Simulation summary

r²SCAN+rVV10//rev-vdW-DF2 gives the reaction Al(CH3CH(CH2)CH3)2(dmap)* → Al(CH3CH(CH2)CH3)(dmap)* + CH3CH(CH2)CH3* on Al-terminated θ-CuAl2(001) (dmap: 1-dimethylamino-2-propoxide) (remark: the same calculation in rev-vdW-DF2 missed its lab check) an activation barrier from the adsorbed reactant of 0.81 eV and an energy of the transition state relative to the gas-phase reactant of -0.93 eV. RPBE on rescaled r²SCAN geometries gives a substrate-free layer, 1.93 nm thick, parallel to the (001) plane of Al3Ti (space group I4/mmm) (D022 structure, 9 atomic layers, both faces Al-terminated, 300 K, current along [110]) (remark: not checked against measurements) a ballistic conductance per width of 8.49 G₀/nm, a ballistic conductance per cross-sectional area of 0.337 ×10¹⁵ S/m², a ratio to the bulk's ballistic conductance per area of 0.705 and a ratio to the bulk's conductivity (at the same constant relaxation time) of 0.521. ωB97X-D3(BJ) gives gaseous MoF3Cl2 (name: dichlorotrifluoromolybdenum) a shortest Mo-F distance (center to ligand) of 1.799 Å, a longest Mo-F distance (center to ligand) of 1.871 Å, a shortest Mo-Cl distance (center to ligand) of 2.207 Å, a longest Mo-Cl distance (center to ligand) of 2.278 Å, a Cl-Mo-Cl angle of 93 degrees and a smallest Cl-Mo-F angle of 91 degrees. HSE06 on r²SCAN geometries predicts that an H atom (of a hydroxyl; nearest O at 1.008 and 1.60 Å; its O has In at 2.13 Å (which has 6 O), In at 2.25 Å (6 O), In at 2.34 Å (6 O)) at interstitial H (charge +1; as a hydroxyl; nearest metals Zn at 2.2 Å, In at 2.6 Å, In at 2.7 Å, In at 2.8 Å and In at 2.9 Å) in amorphous 10:1:1 indium-gallium-zinc oxide (remark: such values missed their lab check, which had only other elements; a learned potential made the glass) has a quadrupole coupling C_Q of ²H of 0.172 MHz and a field-gradient asymmetry η of 0.08. PBEsol + Boltzmann transport with a constant relaxation time predicts that LaMg2Ni (space group Cmcm) (r2SCAN-relaxed structure, a < c < b) (remark: the same calculation in r2SCAN missed its lab check on Hall coefficients for a constant mean free path; a component's sign depends on the scattering that is assumed; so anisotropic that a polycrystal's value can lie far from the mean) has an ordinary weak-field Hall coefficient at 295 K (negative if electron-like) (field along a) of 8.26 ×10⁻¹⁰ m³/C, an ordinary weak-field Hall coefficient at 295 K (negative if electron-like) (field along b) of -1.41 ×10⁻¹⁰ m³/C, an ordinary weak-field Hall coefficient at 295 K (negative if electron-like) (field along c) of -7.78 ×10⁻¹⁰ m³/C and an ordinary weak-field Hall coefficient at 295 K (negative if electron-like) (averaged over directions) of -0.309 ×10⁻¹⁰ m³/C. r²SCAN+rVV10 predicts that O2 on P's site in free-standing monolayer phosphorene has a most stable charge with Fermi level in mid gap of 0.00 e. RPBE//rev-vdW-DF2 gives the reaction SiCl3OCH(CH3)2* → CH3CH(CH3)O* + SiCl3* on Si-terminated C54-TiSi2(111) (remark: only an estimate, as no saddle converged; the reactant is unbound in this method, so this means little) an activation barrier from the adsorbed reactant of 1.94 eV. PBE0-D3(BJ) predicts that the gas-phase reaction Ag(OtBu) → Ag + OtBu (remark: not checked against measurements) has a bond dissociation enthalpy at 298 K of 170.4 kJ/mol and a reaction entropy at 298 K and 1 bar of 123 J/(mol K). transition-state theory with Eckart tunneling on ωB97M-V//ωB97X-D3(BJ) predicts that the exchange reaction MoF6(g) + BCl3(g) → MoClF5(g) + BCl2F(g) (remark: not checked against measurements) has a log10 of the reaction probability per collision (100 °C, high-pressure limit) of -13.9, a log10 of the reaction probability per collision (200 °C, high-pressure limit) of -11.9, a log10 of the reaction probability per collision (300 °C, high-pressure limit) of -10.7 and a log10 of the reaction probability per collision (400 °C, high-pressure limit) of -9.8. PBEsol ΔSCF on r²SCAN+rVV10 geometries gives a surface Ru atom (bonded to 6 Al and 4 Ru, and to O of the adsorbate; level with the adsorbate-free surface's top heavy atom) beside intact adsorbed acetic acid on bare, unpassivated (110) RuAl (coverage 1.00 × 10¹⁴ cm⁻²) (remark: its lab check passed, but had no case like this; its calibration, in a metal, may not carry over) a core-level Ru 3d5/2 binding energy (from the Fermi level, calibrated to one measured line) of 278.68 eV. r²SCAN+rVV10 predicts that the reaction SiH3CH3(g) → SiH2CH3* + H* (dissociative adsorption; SiH2CH3 goes to the Sb atom and H to the Si atom) at the two atoms of one dimer (bare Si and bare Sb) on clean Si(001)-(2×1) (2.36 nm² surface cell) has a zero-point correction to the activation barrier (from the adsorbed state) of -0.02 eV, a zero-point correction to the transition-state energy (relative to the separated reactants) of 0.00 eV, a zero-point correction to the adsorption energy before reaction of 0.02 eV and a zero-point correction to the reaction energy (from the separated reactants to the product) of 0.03 eV. rev-vdW-DF2 with HSE06 band edges gives the C_O defect in tetragonal HfO2 (chemical potentials referenced to the elemental phases) (remark: an unsure finite-size correction; not checked against measurements) a formation energy with Fermi level in mid gap of 7.36 eV and a most stable charge with Fermi level in mid gap of 6 e.